DFT results

- La2Ni6GaSi (space group C2/m): DFT (r2SCAN) mean Bader charge (La) 1.51 e, mean Bader charge (Ni) -0.49 e, mean Bader charge (Ga) -0.11 e, mean Bader charge (Si) 0.01 e
- Y2SnBi (space group Cmcm, orthorhombic): r²SCAN+rVV10 mean Bader charge (Y) 1.61 e, mean Bader charge (Sn) -1.49 e, mean Bader charge (Bi) -1.73 e
- NaCaPaS4 (space group Imma, orthorhombic): r²SCAN+rVV10 mean Bader charge (Na) 0.87 e, mean Bader charge (Ca) 1.52 e, mean Bader charge (Pa) 2.37 e, mean Bader charge (S) -1.19 e
- Ti6Pd5Sn (space group Cmmm, orthorhombic): DFT (r2SCAN) mean Bader charge (Ti) 1.20 e, mean Bader charge (Pd) -1.30 e, mean Bader charge (Sn) -0.69 e
- titanite-type CaAlTaO5: DFT (r2SCAN) mean Bader charge (Ca) 1.65 e, mean Bader charge (Al) 2.56 e, mean Bader charge (Ta) 3.08 e, mean Bader charge (O) -1.46 e
- Ga2TeSe2 (space group Cc, monoclinic): r²SCAN+rVV10 mean Bader charge (Ga) 0.94 e, mean Bader charge (Te) -0.44 e, mean Bader charge (Se) -0.72 e
- K6SbO5Br (space group F-43m, cubic): r²SCAN+rVV10 mean Bader charge (K) 0.82 e, mean Bader charge (Sb) 2.74 e, mean Bader charge (O) -1.36 e, mean Bader charge (Br) -0.87 e
- Sc8PTe4S3 (space group R-3m, rhombohedral): DFT (r2SCAN) mean Bader charge (Sc) 1.58 e, mean Bader charge (P) -2.13 e, mean Bader charge (Te) -1.32 e, mean Bader charge (S) -1.74 e